Computed values

Q: What does PBEsol give for a sheet of PtSn2S2Se4 (+1.6% in-plane biaxial strain)?
A: The average nearest-neighbor distance is 2.538 angstrom, the vertical height h between the lowest and highest atoms is 3.158 angstrom, the min. Sn–1NN distance is 2.573 angstrom and the longest center-to-vertex distance in the Sn coordination polyhedron is 2.716 angstrom.

Q: What does PBEsol give for yttrium scandate [R3c] (cell parameters taken from YLuO3)?
A: The average nearest-neighbor distance is 2.145 angstrom and the mean bond length between the Sc site and its 6 nearest neighbours is 2.189 angstrom.

Q: What does PBEsol give for V2AgSb3 [P-4m2] (cell parameters taken from AgHf2Sb3)?
A: The average nearest-neighbor distance is 2.899 angstrom and the mean bond length between the V site and its 9 nearest neighbours is 2.985 angstrom.

Q: What does PBEsol give for Ni3PtSi4 [Pm] (under biaxial strain of -1.5% in the (001) plane, other dimensions fixed)?
A: The average nearest-neighbor distance is 2.281 angstrom, the min. Pt–1NN distance is 2.352 angstrom and the longest center-to-vertex distance in the Pt coordination polyhedron is 2.729 angstrom.

Task: estimate the LDA result for TiNbSr2O6 [P4/mmm] (applied [110]–[001] shear of +6.75%).
Answer: average nearest-neighbor distance 2.095 angstrom, min. O–1NN distance 1.947 angstrom and longest center-to-vertex distance in the O coordination polyhedron 1.981 angstrom

Q: What does PBEsol give for a sheet of GaNaSSe?
A: The average nearest-neighbor distance is 2.570 angstrom, the vertical height h between the lowest and highest atoms is 5.845 angstrom, the a-axis length is 3.742 angstrom and the mean bond length between the Na site and its 4 nearest neighbours is 2.774 angstrom.

Task: estimate the PBEsol result for ordered LiFeP0.5As0.5 [P4mm] (under biaxial strain of +3% in the (110) plane, other dimensions fixed).
Answer: average nearest-neighbor distance 2.406 angstrom and min. Li–1NN distance 2.728 angstrom

Task: estimate the PBEsol result for face-centered cubic niobium.
Answer: average nearest-neighbor distance 2.947 angstrom, a-axis length 4.167 angstrom and mean bond length between the Nb site and its 12 nearest neighbours 2.947 angstrom

Q: What does PBEsol give for Zn6S5Se [P3m1] (+1.5% biaxial strain in the (0001) plane, other dimensions held)?
A: The average nearest-neighbor distance is 2.345 angstrom, the min. S–1NN distance is 2.327 angstrom and the longest center-to-vertex distance in the S coordination polyhedron is 2.360 angstrom.

Q: What does PBEsol give for AlFe2Mo [Fm-3m] (cell parameters taken from CrFe2Al)?
A: The average nearest-neighbor distance is 2.423 angstrom and the mean bond length between the Mo site and its 8 nearest neighbours is 2.423 angstrom.

Task: estimate the PBEsol result for dimolybdenum nitride [R-3m] (applied [0001]–[1-100] shear of +2.25%).
Answer: average nearest-neighbor distance 2.117 angstrom, min. N–1NN distance 2.117 angstrom and longest center-to-vertex distance in the N coordination polyhedron 2.129 angstrom

Task: estimate the PBEsol result for a sheet of Ga2ScLi3S6.
Answer: average nearest-neighbor distance 2.341 angstrom, vertical height h between the lowest and highest atoms 2.554 angstrom, a-axis length 5.696 angstrom, b 17.10 angstrom and mean bond length between the Sc site and its 4 nearest neighbours 2.453 angstrom

Task: estimate the PBE result for CrTiPb2O6 [P4/mmm] (cell parameters taken from Ca2TiCrO6).
Answer: average nearest-neighbor distance 2.063 angstrom and mean bond length between the Pb site and its 12 nearest neighbours 2.711 angstrom

Q: What does PBEsol give for Li3In [Fm-3m] (on the lattice of Li3Hg) (remark: doubtful)?
A: The average nearest-neighbor distance is 2.791 angstrom and the mean bond length between the In site and its 8 nearest neighbours is 2.791 angstrom.

Task: estimate the PBE result for α-LiSiNO (ε = -3.6% along [010], all other strain components zero).
Answer: average nearest-neighbor distance 1.710 angstrom, min. N–1NN distance 1.760 angstrom and longest center-to-vertex distance in the N coordination polyhedron 1.772 angstrom

Task: estimate the PBE result for W3TaN4 [Amm2] (under biaxial strain of +2% in the (001) plane, other dimensions fixed).
Answer: average nearest-neighbor distance 2.229 angstrom, min. N–1NN distance 2.216 angstrom and longest center-to-vertex distance in the N coordination polyhedron 2.274 angstrom

Task: estimate the PBEsol result for fluorite-type SrCl2 [Fm-3m] (+2% biaxial strain in the (001) plane, other dimensions held).
Answer: average nearest-neighbor distance 3.031 angstrom, min. Sr–1NN distance 3.031 angstrom and longest center-to-vertex distance in the Sr coordination polyhedron 3.031 angstrom

Task: estimate the PBEsol result for KBaZrNbO6 [F-43m] (+1.6% biaxial strain in the (001) plane, other dimensions held).
Answer: average nearest-neighbor distance 2.200 angstrom, min. Ba–1NN distance 2.916 angstrom and longest center-to-vertex distance in the Ba coordination polyhedron 2.939 angstrom

Task: estimate the PBE result for a sheet of As4S3Se3.
Answer: average nearest-neighbor distance 2.560 angstrom, vertical height h between the lowest and highest atoms 6.572 angstrom, a-axis length 3.724 angstrom, b 6.435 angstrom and mean bond length between the As site and its 6 nearest neighbours 2.669 angstrom

Q: What does PBE give for GaIn2BaNaP4 [P-42m] (ε = -4.5% along [001], all other strain components zero)?
A: The average nearest-neighbor distance is 2.604 angstrom, the min. Na–1NN distance is 2.540 angstrom and the longest center-to-vertex distance in the Na coordination polyhedron is 2.540 angstrom.

Q: What does PBE give for TaGaCGe [P3m1] (cell parameters taken from GaVCGe)?
A: The average nearest-neighbor distance is 2.162 angstrom and the mean radius of the first coordination shell around the tantalum site is 2.021 angstrom.

Q: What does PBEsol give for SnTiMg4O8 [F-43m] (cell parameters taken from Mg4SnSiO8)?
A: The average nearest-neighbor distance is 1.924 angstrom and the mean bond length between the Ti site and its 4 nearest neighbours is 1.833 angstrom.

Task: estimate the PBEsol result for Ti5AlSiC3 [R3m] (on the lattice of Hf5AlSiC3).
Answer: average nearest-neighbor distance 2.346 angstrom and mean radius of the first coordination shell around the titanium site 2.210 angstrom

Task: estimate the PBEsol result for Co9MoTa2 [R3m] (under biaxial strain of +1.6% in the (0001) plane, other dimensions fixed).
Answer: average nearest-neighbor distance 2.473 angstrom, min. Co–1NN distance 2.415 angstrom and longest center-to-vertex distance in the Co coordination polyhedron 2.733 angstrom

Q: What does PBEsol give for AgIrRu2 [Pmm2] (under biaxial strain of +1% in the (001) plane, other dimensions fixed)?
A: The average nearest-neighbor distance is 2.646 angstrom, the min. Ru–1NN distance is 2.586 angstrom and the longest center-to-vertex distance in the Ru coordination polyhedron is 3.001 angstrom.

Task: estimate the PBE result for Li3N [P6/mmm] (+2% biaxial strain in the (0001) plane, other dimensions held).
Answer: average nearest-neighbor distance 2.036 angstrom, min. Li–1NN distance 1.932 angstrom and longest center-to-vertex distance in the Li coordination polyhedron 2.140 angstrom

Task: estimate the PBEsol result for Fe4CoNi [Pm] (+6.75% shear strain between [100] and [010]).
Answer: average nearest-neighbor distance 2.382 angstrom, min. Ni–1NN distance 2.403 angstrom and longest center-to-vertex distance in the Ni coordination polyhedron 2.904 angstrom

Task: estimate the PBE+D3(BJ) result for InS [P63/mmc] (on the lattice of InSe).
Answer: average nearest-neighbor distance 2.573 angstrom and mean bond length between the S site and its 3 nearest neighbours 2.573 angstrom

Task: estimate the PBE result for NiPt [R-3m] (on the lattice of NiFe).
Answer: average nearest-neighbor distance 2.517 angstrom and mean bond length between the Pt site and its 12 nearest neighbours 2.521 angstrom

Task: estimate the PBEsol result for Sn4ZnPdY2 [P4/mmm] (cell parameters taken from Y2PdCdSn4).
Answer: average nearest-neighbor distance 3.115 angstrom and mean bond length between the Zn site and its 12 nearest neighbours 3.202 angstrom

Q: What does PBE give for a sheet of AsSbSTe2?
A: The average nearest-neighbor distance is 2.826 angstrom, the vertical height h between the lowest and highest atoms is 6.975 angstrom, the a-axis length is 4.047 angstrom and the mean bond length between the As site and its 3 nearest neighbours is 2.587 angstrom.

Q: What does PBEsol give for ordered Na0.25Li1.75O [Cm] (under biaxial strain of +1% in the (010) plane, other dimensions fixed)?
A: The average nearest-neighbor distance is 1.955 angstrom, the min. O–1NN distance is 1.876 angstrom and the longest center-to-vertex distance in the O coordination polyhedron is 2.317 angstrom.